* Zn₂Ti₃Nb₂N₄ (space group R3̄m): r²SCAN density 6.67 g/cm³, energy above competing phases 95 meV/atom, cohesive energy 5.74 eV/atom, states at Fermi level 0.35 per eV per atom
* InAlN₂ (space group Pna2₁): r²SCAN calculated band gap 2.07 eV [measured: Al0.5In0.5N (alloy, wurtzite, P63mc): optical gap 2.56 eV (film, sputtered on sapphire, degenerate n-type 10^20-10^21 cm-3, Burstein-Moss shifted)]
* Ni₈Cu₆Sb₅ (space group I4̄): r²SCAN bulk modulus 147 GPa
* CaIrO3 (space group R-3), no spin: r²SCAN formation energy -1.77 eV/atom
* (0001)-oriented NaBeSb surface (space group P6₃/mmc): r²SCAN+rVV10 surface energy 0.54 J/m2
* chalcopyrite ZnSnP₂: HSEsol magnetic moment 0.00 μB/atom
* Mg₃Be₄Te₇ (space group C2): r²SCAN+rVV10 formation energy -0.66 eV/atom
* Y2O2S (space group P63/mmc): r²SCAN density 4.86 g/cm³, cohesive energy 6.88 eV/atom [measured: Y2O2S (hexagonal, P-3m1): density 4.9 g/cm³]
* Ca₂Hf₃C₃O₂ (space group I4/mmm): r²SCAN surface energy of the lowest termination of the easiest face 0.56 J/m²
* Ca4CdO5 (space group I4/m): derived from a search for surface states (r²SCAN) (remark: may differ on a face or cut of like energy) share of the crystal's semilocal gap that the face keeps 93 %
* Ta₃InB₃ (space group Cmcm): r²SCAN density 12.31 g/cm³, energy above competing phases 131 meV/atom, cohesive energy 7.03 eV/atom, states at Fermi level 0.30 per eV per atom
* CsNaBiS₂ (space group Pc): r²SCAN+rVV10 shear modulus 8 GPa, Young's modulus 20 GPa
* SrCa₂O₃ (space group P3̄m1): HSE calculated least direct gap 5.29 eV, calculated band gap with spin-orbit coupling 4.96 eV
* Be₁₈ScHf₁₇NbTe₁₈ (space group Pmm2): r²SCAN magnetic moment 0.00 μB/atom
* TiW₂O₆ (space group P2₁/c): r²SCAN volume 10.8 Å³/atom
* Cr2WO6 (space group P-31m): r²SCAN shear modulus 147 GPa, Young's modulus 371 GPa